Calculated properties

amorphous In-Ga-Zn oxide (In:Ga:Zn = 3:1:2), O atom (bonded to 1 Ga and 3 Zn; 3.91 Å from the defect) at an O vacancy (charge 0; the missing O was bonded to 3 In; nearest metals In at 1.9 Å, In at 1.9 Å, In at 2.3 Å, Zn at 3.5 Å and Zn at 3.5 Å); DFT (r2SCAN) (remark: such values missed their lab check; a learned potential made the glass); ¹⁷O quadrupolar coupling constant C_Q -3.32 MHz; EFG asymmetry parameter η 0.69
rutile GeO2 [P42/mnm], Si on Ge's site next to a vacancy of O, charge +1, spin 1/2, about C2v symmetry, nucleus: O with 3 Ge at 1.88 to 1.90 Å, 1.88 Å from the atom with the most spin, mean of 2 alike; r²SCAN on HSE06 geometries (remark: this charge is never the stable one); nuclear quadrupole coupling constant of ¹⁷O 8.19 MHz; Voronoi spin population of the atom 0.026 electrons
Si, Se_Si–Au_Si, charge 0, spin 1/2, about Cs symmetry, nucleus: Si with 4 Si at 2.32 to 2.36 Å, 3.84 Å from the atom with the most spin, mean of 2 alike; r²SCAN on HSE06 geometries (remark: sensitive to the k-mesh; the isotropic part lacks core polarization); isotropic hyperfine constant a(²⁹Si) -23.6 MHz; anisotropic part b of the silicon-29 hyperfine interaction (where A∥ = a + 2b) -2.72 MHz
non-crystalline In-Zn oxide of metal composition In:Zn = 1:5, O atom (bonded to 2 In and 2 Zn; 3.02 Å from the defect) at interstitial H (charge -1; as H on metal; nearest metals Zn at 1.7 Å, In at 1.9 Å, In at 2.8 Å, Zn at 2.8 Å and Zn at 2.9 Å); DFT (r2SCAN) (remark: such values missed their lab check; a learned potential made the glass; usually not the lowest form at this charge); ¹⁷O quadrupolar coupling constant C_Q 2.13 MHz; EFG asymmetry parameter η 0.78
the aqueous cleavage of the Si-N bond of Si(NHSiH3)(OH)2-NHSiH3 (a cluster model of silicon nitride) by water (helped by NH3), 3 further explicit waters, etchant at 1 mol/L, associative path; ωB97M-V/SMD//B3LYP-D4 (remark: this method missed its lab check; in ωB97M-V/SMD it lies below a neighboring minimum, so is no barrier from that side); ΔG(separated reactants → Si-N cleavage TS3) at 25 °C 32.8 kJ/mol
non-crystalline Ga-Zn oxide of metal composition Ga:Zn = 1:1, O atom (bonded to 1 Ga and 2 Zn; 3.11 Å from the defect) at interstitial H (charge -1; as a hydroxyl; nearest metals Zn at 2.4 Å, Ga at 2.5 Å, Ga at 2.6 Å, Zn at 2.6 Å and Ga at 2.9 Å); DFT (r2SCAN) (remark: not checked against measurements; a learned potential made the glass; metals trap two of the electrons; without the cell's charged background, about 0.2 eV higher per unit of positive charge; with the core hole its sign may differ); ΔEB(O 1s, initial state) with respect to the pristine-film O average -0.34 eV; initial-state oxygen 1s core-electron binding energy minus that of the same atom without the defect -0.07 eV
Ge, N_Ge–B_Ge, overall spin moment 2 μB when the defect charge is -2, 1 μB when it is -3; DFT (r2SCAN) (remark: one charge is never the lowest (negative U); the spin is unsure; it has rearranged away from the named sites; the pair isn't bound at some charges; one charge would lose its carrier to a band; this method missed its lab check); triple acceptor level (2−/3−) above Ev 0.46 eV; triple acceptor level (2−/3−) below Ec -0.01 eV
Sr-substituted polar orthorhombic Hf₀.₂₅Zr₀.₇₅O₂ with Sr on 6.25% of cation sites and 3.12% of the O sites vacant to compensate it, σ = 0, single SQS configuration, Zr₂₃Hf₇Sr₂O₆₂; DFT (r2SCAN); one third of the trace of the static dielectric tensor at fixed strain 25.4; static relative permittivity εr along the long axis a at constant strain 22.7; κ along b (static, fixed strain) 25.6; static dielectric constant parallel to the polarization axis c at constant strain 27.9
gaseous Ir(iPr-amd)(C2H4), name: (N,N'-diisopropylacetamidinato)(ethylene)iridium; G0W0@ωB97X-D3(BJ)//ωB97X-D3(BJ) (remark: not checked against measurements); binding energy of occupied level 25, counted from the highest, with levels of like energy grouped 23.5 eV; binding energy of occupied level 26, counted from the highest, with levels of like energy grouped 25.0 eV; binding energy of occupied level 27, counted from the highest, with levels of like energy grouped 26.9 eV; binding energy of occupied level 28, counted from the highest, with levels of like energy grouped 29.3 eV
near-interface interstitial O atom in the Al₂O₃-on-GaN(0001) stack, 2.2 Å into the GaN from interface 1, the Ga face, (0001), of GaN against Al2O3, bonded to 4 Ga at charge +2, bonded to 3 Ga at charge -2; hybrid DFT (HSE06) (remark: one site in one model; shallow levels aren't counted; includes a wider rearrangement of the stack; the defect moves or rebonds away from this site; its depth differs with its charge); stable charge state at the VBM of GaN 2 e; stable charge state for the Fermi level at the GaN conduction band minimum -2 e
α-cristobalite SiO2(101) with 4.9 single silanols per nm², band of the Si-O stretch of O bonded to Ge and Si (mixed with the bend of OH bonded to Ge; Ge-O stretch of O bonded to Ge and Si; 2 modes per cell) at the reacting site before the step Ge-O-H* + Hf(NMe2)4 → Ge-O-Hf(NMe2)3* + HNMe2 (earlier: GeCl4 binds at O-H and loses Cl as HCl, then H2O replaces the grafted group's Cl with OH, releasing HCl (three times)), 1.6 nm² cell; rev-vdW-DF2 (remark: such values missed their lab check in r2SCAN+rVV10); intensity-weighted harmonic frequency ΣI_iω_i/ΣI_i 1096 cm^-1
SiH₂N(CH₃)₂* → N(CH₃)₂* + SiH₂* on the Mo/Si-terminated tetragonal MoSi₂(110) surface; r²SCAN+rVV10//rev-vdW-DF2 (remark: the same calculation in rev-vdW-DF2 missed its lab check); ETS − EIS, with the adsorbed reactant as initial state 0.61 eV
[MoO₃(C₇H₄O₃)(H₂O)]²⁻ in aqueous solution, distorted octahedral, singlet, ligand bound by 1 carboxyl O and 1 phenolic O; ligand, in any protonation state: salicylate; B3LYP-D4/C-PCM with no outer waters; max. harmonic vib. freq. 3839 cm^-1
Si dangling bond backed by two O and one Si near the SiO₂/Si(111) interface, 1.4 Å into the amorphous SiO2 from interface 1, total charge 0, reaction: Si• + HCl → Si-Cl + H; r²SCAN+rVV10 (remark: one path at one site in one model; not checked against measurements); reaction energy from isolated reactants to isolated products -0.30 eV
near-interface Ga vacancy in a pseudomorphic In₀.₅Ga₀.₅As/InP(001) heterostructure, depth 2.3 Å in In₀.₅Ga₀.₅As from interface 1, 4 As nearest neighbours; hybrid DFT (HSE06) (remark: one site in one model; the defect moves or rebonds away from this site; this method missed its lab check); isotropic In-115 hyperfine coupling constant of the atom with the largest spin density, charge state +2 780.8 MHz
reaction IrF2* + H* → IrF* + HF* on Si-terminated IrSi(011) (axes b < a < c) precovered with 10.2 F per nm², slab cell with a surface area of 1.57 nm²; rev-vdW-DF2 (remark: the layer has a lower arrangement that the search missed; the surface itself rearranges; the search may have missed a lower arrangement of the layer; may include a further rebuilding of the surface); r(Ir···F) of the scissile bond in the transition structure 2.05 angstrom; F···H distance in the TS geometry (bond making) 1.46 angstrom; rigid-slab imaginary frequency at the first-order saddle point, given as a positive number 275 cm^-1; Bader charge on the adsorbate in the transition state (net) -0.82 e; ZPE correction to the forward barrier -0.06 eV
bare MgO(100) surface, ordered monolayer of the alcohol C10H5F17O (R-OH → RO* + H*, R = 1H,1H,2H,2H-perfluorodecyl, H* on a surface anion), surface density 2.84 molecules per nm², 1 in each cell; rev-vdW-DF2 (remark: this kind of calculation missed its lab check; such tilts were far too large; protons moved, so the layer isn't quite the equation's product); θ_tilt of the chains (vs surface normal) 39 deg
Ge dangling bond bonded to two Si atoms and one Ge atom near the interface between SiO₂ and fully relaxed Si₀.₅Ge₀.₅(001), 0.5 Å into the Si0.5Ge0.5 from interface 2, total charge 0, reaction: Ge-H + HF → Ge-F + H2; HISS (remark: one path at one site in one model; the products have a lower arrangement; not checked against measurements); final-state energy EFS measured from the neutral passivated site and gas-phase HF at infinite separation 0.62 eV
aqueous cleavage of the Si-Si bond of SiH(OSiH3)2-SiH3 (a cluster model of silicon's native oxide) by HF with H3O⁺, 1 M pre-complexed etchant, +3 explicit H2O, associative route; ωB97M-V/C-PCM//B3LYP-D4 (remark: this method missed its lab check); maximum Gibbs energy rise from the reactants or any minimum to a later transition state at 25 °C 146.0 kJ/mol; log10(k_Eyring/s⁻¹) per bond at 25 °C with 1 mol/L pre-associated etchant -12.8
TS1 for Hf–O cleavage by H₃PO₄ in the HfO₂ cluster model HfF₃-OHf(OH)₃ in aqueous solution, 3 further explicit waters, etchant at 1 mol/L, a path on which the metal first binds the new group; at this point: Hf-O forms; ωB97M-V/SMD//B3LYP-D4; Hf–O(leaving group) Wiberg bond index 0.91; q_IAO(central Hf) 1.91 e; IAO charge on the leaving O -0.83 e; Wiberg bond index (WBI) for the incipient Hf–O bond 0.06
gas-phase abstraction NbH3Cp2 + NH2 → NbH2Cp2 + NH3; r²SCAN-D4//ωB97X-D3(BJ) (remark: the same calculation in ωB97M-V missed its lab check on transition metals' reaction enthalpies); enthalpy of reaction at 298 K -176.9 kJ/mol
hydroxylated hexagonal La₂O₃(0001) surface with 10.0 OH/nm², gain peak (mostly the antisymmetric C-H stretch of CH3 bonded to Si) in the infrared difference spectrum (after less before, reacting groups only, field normal to the surface, 20 cm-1 line width) of the step O-H* + SiMe3(NMe2) → O-SiMe3* + HNMe2, 1.2 nm² per periodic cell; r²SCAN+rVV10 (remark: such values missed their lab check in r2SCAN+rVV10; one of several forms of this termination; the product may have lower forms); harmonic normal-mode frequency 3087 cm^-1
gas-phase ligand exchange TiCpCl3 + Al(CH3)3 → Ti(CH3)Cl3 + Al(CH3)2Cp; r²SCAN-D4//ωB97X-D3(BJ) (remark: not checked against measurements); enthalpy of reaction at 298 K 92.3 kJ/mol
NbSi₂ [P6₂22, #180], unsupported 1.76-nm-thick nanosheet with (0001) faces, made, 8 atomic layers thick, [112̄0] transport direction, T = 300 K; PBEsol + non-self-consistent spin-orbit coupling on rescaled r²SCAN geometries (remark: not checked against measurements); ballistic conductance per unit width for a Fermi level shift of -0.2 eV 9.10 G₀/nm; ballistic conductance per unit width for a Fermi level shift of -0.1 eV 9.10 G₀/nm; ballistic conductance per unit width for a Fermi level shift of +0.1 eV 9.76 G₀/nm; ballistic conductance per unit width for a Fermi level shift of +0.2 eV 9.20 G₀/nm
I atom transfer from adsorbed SiF₃I to the Si-terminated Mo₅Si₃(110) surface, leaving SiF₃*; r²SCAN+rVV10//rev-vdW-DF2 (remark: the same calculation in rev-vdW-DF2 missed its lab check); ETS − EIS, with the adsorbed reactant as initial state 0.22 eV; ETS relative to the gas-phase reactant -0.20 eV
orthorhombic Hf0.5Zr0.5O2(100) on amorphous SiO2, O vacancy with 2 La in place of Zr and Hf beside it (charge 0; 0.8 Å into the orthorhombic Hf0.5Zr0.5O2 from the interface; nearest its centre are La at 1.6 Å, O at 1.7 Å and La at 1.9 Å) in a stack; PBEsol on HSE06 geometries (remark: atoms' shifts narrowly missed their lab check; one small model of the interface; the alloy is an ordered stand-in); initial-state O 1s core-electron binding energy shift (ΔCEBE) induced by the defect on one atom lying 3.8 Å from its centre, the lower in value of 2 classes at that radius -0.26 eV; initial-state contribution to the defect-induced O 1s binding-energy shift ΔEB of an individual atom 3.8 Å from the defect center (algebraically higher of 2 distinct shifts at that distance) 0.26 eV; initial-state Si 2p XPS shift produced by the defect at a single atomic site 3.9 Å from its center -0.11 eV; initial-state O 1s XPS shift produced by the defect at a single atomic site 4.0 Å from its center 0.08 eV; initial-state O 1s XPS shift produced by the defect at a single atomic site 4.1 Å from its center -0.16 eV; initial-state O 1s XPS shift produced by the defect at a single atomic site 4.3 Å from its center -0.38 eV
transition state for inward diffusion of B at RuAl(110) with mixed Al/Ru termination, 1.3 × 10¹⁴ B atoms/cm², between the preferred subsurface site in the top 2.15 Å and the preferred site 2.15–4.3 Å deep; rev-vdW-DF2; frozen-host vibration frequency of the boron atom for the softer of its two modes transverse to the path 467 cm^-1; upper transverse-mode frequency of boron in the rigid-lattice approximation 891 cm^-1
H transfer to the surface, AlH₃(N(CH₃)₃)* → AlH₂(N(CH₃)₃)* + H*, on Al-terminated NiAl(100); rev-vdW-DF2 (remark: this method puts whole depositions too far uphill); surface reaction energy ΔE, each adsorbate in its own cell 0.07 eV
GeSe in the amorphous state, reaction Ge-Ge + HCl → Ge-Cl + H-Ge of one molecule with one Ge-Ge bond, d(Ge–Ge) = 2.58 Å, site selected for a low-lying TS, attacked Ge (3 Se + 1 Ge), leaving Ge (1 Se + 2 Ge, at 93° and 97° to the bond); r²SCAN on r²SCAN+rVV10 geometries (remark: the same calculation in r2SCAN+rVV10 missed its lab check on reaction energies; a learned potential made the glass; the attacked bond doesn't fully break); energy of reaction from the separated gas molecule and glass, negative when energetically favored 0.51 eV
Co [Fm3̄m, #225], defect pair of interstitial oxygen and off-center fluorine substituting for cobalt, 108-site cell, pair separation 2.43 Å, no common host neighbours, F with 4 and O with 5 Co neighbours; PBEsol on rescaled r²SCAN geometries (remark: not checked against measurements; may include binding to the vacancy beside F; the interaction reaches far, so further shells and periodic images may matter); pair binding energy (positive when binding is favorable) 1.159 eV
the reaction CH2CC* → CHCC* + H* on Al/Cu-terminated η2-CuAl(001) (axes b < c < a); RPBE//rev-vdW-DF2; ETS − EIS, with the adsorbed reactant as initial state 1.16 eV
initially adsorbate-free Al(111) slab with Cl added at an areal density of 14.5 nm⁻², recoil ejection of AlCl from the surface, kick along the outward normal to the group fragment of 1 Al and 1 Cl as a whole with ligands that it shared with its neighbours, which has 8 Al-Al and 1 Cl-Al bonds to the surface and whose Al lies 5.68 Å below the highest atom, 0.83 nm² cell at 0 K, one trajectory after a recoil of 11.31 eV; r²SCAN molecular dynamics; change in potential energy ΔU at t = 377.68 fs 6.23 eV; change in potential energy ΔU at t = 420.14 fs 5.68 eV; change in potential energy ΔU at t = 470.41 fs 5.65 eV